DFT results

At the PBE0 level, ThO2 (space group I41/amd) shows a computed band gap of 5.34 eV. When ThO2 (Fm-3m) is measured, the band gap is 5.75 eV.